{"formula": "monoclinic HfO2", "sg": "P21/c", "case": "C on O's site next to La on Hf's site, on the O site with 4 Hf neighbours at a mean 2.20 Å, net spin 0 μB at charge -1 and 1 μB at charge -2, in a metastable form at charge -1", "xc": "HISS", "remark": "a lower electronic state was found; such values missed their lab check", "photoluminescence linewidth at 0 K for recombination of a conduction-band electron with the defect in charge state -1 [eV]": 0.48}
{"formula": "BN", "case": "B recoil, hexagonal BN structure, atom with 3 N neighbours, 192 atoms at 0 K, lattice from r2SCAN+rVV10, recoil direction [-0.54 -0.46 1 0.4] (43° from a bond), passing 0.8 Å from the B atom 5.0 Å along the path, one run with a 32.6 eV recoil", "xc": "r2SCAN molecular dynamics", "PKA kinetic energy at t = 23.41 fs [eV]": 2.11, "PKA kinetic energy at t = 34.01 fs [eV]": 1.65, "PKA kinetic energy at t = 50.78 fs [eV]": 0.70, "PKA kinetic energy at t = 75.96 fs [eV]": 0.14, "PKA kinetic energy at t = 113.91 fs [eV]": 0.10, "PKA kinetic energy at t = 172 fs [eV]": 0.31}
{"formula": "uncovered (110) face of molybdenum", "case": "band of the antisymmetric N-C stretch of CH3 bonded to N (mixed with the rock of CH3 bonded to N; one mode per cell) at the reacting site after the step SiMe3(NMe2) → SiMe3* + NMe2*, cell area 1.1 nm²", "xc": "r2SCAN+rVV10", "remark": "not checked against measurements; the product may have lower forms", "IR intensity per cell with the field normal to the surface [km/mol]": 0.0}
{"formula": "a-SiO2/(-201) β-Ga2O3 heterostructure", "case": "O atom (bonded to 1 Si at 1.59 Å and 1 Ga at 1.81 Å with an angle of 137°; 3.1 Å from the defect's centre; 1.1 Å into the amorphous SiO2 from the interface) at interstitial H (charge -1; 1.1 Å into the β-Ga2O3 from the interface) in a stack", "xc": "PBEsol ΔSCF on HSE06 geometries", "remark": "atoms' shifts narrowly missed their lab check; one small model of the interface; includes a wider rearrangement of the stack; a lower structure may be missing; includes this model's interface dipole", "shift in O 1s binding energy relative to the average O 1s line in pristine β-Ga2O3 [eV]": -0.55, "initial-state part of the O 1s shift (relative to the mean line inside the β-Ga2O3 without the defect) [eV]": -1.32, "final-state (screening) part of the O 1s shift (relative to the mean line inside the β-Ga2O3 without the defect) [eV]": 0.77}
{"formula": "Gd–Si co-doped polar o-phase HfO2 (Pca2_1) with Gd on 12.5% and Si on 6.25% of cation sites, compensated by vacancies on 3.12% of O sites", "case": "stress-free, Hf26Gd4Si2O62 SQS supercell, one configuration", "xc": "HSE06 on r2SCAN+rVV10 geometries", "remark": "not checked against measurements; the polar phase is strongly distorted; 4f levels left out", "calculated E_g (counting any defect levels) [eV]": 5.57}
{"formula": "8-formula-unit perovskite BaZrO3 cell containing 1 Al in place of Zr and 1 H on interstitial sites", "case": "lowest-energy configuration found, zero stress, space group P1, pseudocubic axes with a ≤ b ≤ c", "xc": "DFT-LDA", "remark": "the same calculation in r2SCAN+rVV10 missed its lab check; functionals disagree on whether it's polar; the cell is polar, so this may be a frozen ferroelectric's response", "soft-mode wavenumber along a [cm^-1]": 119, "soft-mode frequency along the b axis [cm^-1]": 138, "c-axis soft-mode frequency [cm^-1]": 111, "relative contribution of the soft mode to the lattice dielectric constant along a": 0.22, "soft-mode dielectric strength normalised to the sum over all polar phonons (E ∥ b)": 0.11, "soft-mode fraction of the ionic dielectric constant along c": 0.11}
{"formula": "non-crystalline In–Ga–Zn oxide with [In]:[Ga]:[Zn] = 3:2:1", "case": "H atom (of a hydroxyl; nearest O at 0.968 and 2.75 Å; its O has Zn at 2.20 Å (which has 4 O), In at 2.24 Å (6 O), In at 2.26 Å (5 O)) at interstitial H (charge -1; as a hydroxyl; nearest metals In at 2.6 Å, Zn at 2.6 Å, In at 2.7 Å, Ga at 2.8 Å and Ga at 3.0 Å)", "xc": "LAK on r2SCAN geometries", "remark": "such values missed their lab check, which had only other elements; a learned potential made the glass; it may ionize in a larger cell; metals trap two of the electrons, and in HSE06 such forms are almost never as stable as charge +1", "nuclear quadrupole coupling constant C_Q of ²H [MHz]": 0.303, "quadrupolar asymmetry": 0.04}
{"formula": "N on O's site with added H near the interface of amorphous Al2O3 on amorphous InGaZnO4", "case": "6.6 Å into the amorphous InGaZnO4 from interface 2", "xc": "HSE", "remark": "one site in one model; a metastable level; the glass itself may hold the carrier; the passivant doesn't stay bonded at the defect; includes a wider rearrangement of the stack; this method missed its lab check", "thermodynamic charge-state transition energy (+1/0) measured from the valence band top of amorphous InGaZnO4 [eV]": 0.93}